{"compound": "HfRh3", "space_group": "Pm-3m, no. 221", "method": "DFT-LDA", "density of states N(E) averaged over approximately E_F ± 0.2 eV [states/eV per atom]": 0.831, "average band velocity magnitude at E_F [10⁵ m/s]": 4.533, "Voigt–Reuss–Hill shear modulus [GPa]": 137.2, "polycrystalline Young's modulus (Hill) [GPa]": 351.2, "single-crystal elastic constant C11 [GPa]": 390.6, "single-crystal elastic constant C12 [GPa]": 203.2}
{"compound": "In2GaAs2Sb", "space_group": "P-3m1", "system": "-2.4% biaxial strain in the (0001) plane", "method": "r2SCAN meta-GGA", "remark": "without LO-TO splitting", "ω_max(Γ) [cm⁻¹]": 151}